DFT results

- ordered PbTe₀.₂₅S₀.₇₅ (space group Pm3̄m): LDA (remark: doubtful: the cell and its end members may not have kept one structure) energy of mixing from PbS and PbTe in the Fm-3m structure 73.90 meV/atom
- ordered PbTe₀.₅S₀.₅ (space group P4/mmm): PBEsol energy of mixing from PbS and PbTe in the Fm-3m structure 85.83 meV/atom